At the r²SCAN+rVV10 level, tetragonal HgMo2O8Sr (No. 82) shows a density of 6.20 g/cm^3, an energy above the lowest-energy combination of other phases of 23 meV atom⁻¹ and an atomisation energy per atom of 5.29 eV atom⁻¹.
At the r²SCAN+rVV10 level, rhombohedral GeO4Zn2 (No. 148) shows an electron density-of-states effective mass of 0.30 m₀, a density of states effective mass of holes m_dh of 9.04 m₀, a smallest splitting between the lowest and next conduction bands near the conduction band minimum of 2.73 eV, an electron effective mass in the lightest direction of 0.29 m₀, a m*_e along the heaviest axis of 0.32 m₀ and a magnitude of the exchange splitting of the conduction band edge of 0.00 eV.
At the RPBE level, the (001) surface plane of orthorhombic AgTiV5W3 (No. 67) shows a RPBE adsorption energy of O of 1.99 eV.
At the r²SCAN+rVV10 level, rhombohedral BrFGa2La5Ni3Si3 (No. 160) (remark: the magnetic order is undecided) shows a magnetization M of 0.00 μ_B/atom.